CoNi3Si8 (Pmmm)
functional: DFT-PBE
DOS near E_F (about ±0.4 eV): 0.210 states/eV per atom

Co2Si5 (P4/mmm, no. 123)
functional: DFT-PBE
net spin moment: 0.11 μB per atom

MoW2Si6 (C222, no. 21)
functional: DFT-PBE
remark: without LO-TO splitting
highest Γ-point phonon frequency: 411 cm^-1

vacancy-ordered double perovskite Cs2SnCl6 (Fm-3m), -2% biaxial strain in the (001) plane
functional: DFT-PBEsol
mass per unit volume: 3.663 g cm⁻³
average nearest-neighbour interatomic distance: 2.702 Å
distance from tin to the closest atom in its first coordination shell: 2.445 Å
distance from tin to the furthest atom in its first coordination sphere: 2.459 Å
lattice strain perpendicular to the (001) planes: 1.917 %

TiZrPb2O6 (Amm2, no. 38), at a pressure of 5 GPa
functional: revTPSS
calculated bandgap energy: 2.20 eV

ScGe2SbS5, sheet, +1% biaxial strain in its plane
functional: DFT-PBE
remark: doubtful
VBM depth below vacuum: 6.49 eV

CuCo (P4/nmm, no. 129)
functional: DFT-PBEsol
remark: without LO-TO splitting
highest Γ-point phonon frequency: 278 cm^-1

TiC2O6 (C222, no. 21)
functional: PW91
E_form: -1.52 eV per atom

NiPtIr2Si4 (Pm, no. 6), biaxial ε_∥ = -0.8%, (100) plane
functional: PET-OMAD-S (machine-learned potential)
average volume per atom: 13.7 A^3/atom

InNiZr2Cd (Cmmm, no. 65)
functional: AM05
DOS near E_F (about ±0.2 eV): 0.609 states/eV per atom

SnCdGe2O4 (Cm, no. 8)
functional: rev-vdW-DF2
electron effective mass m*: 0.40 m_0

Sr2TiNbO6 (P4/mmm), +0.8% biaxial strain in the (100) plane
functional: DFT-r2SCAN
DOS near E_F (about ±0.2 eV): 0.208 states/eV per atom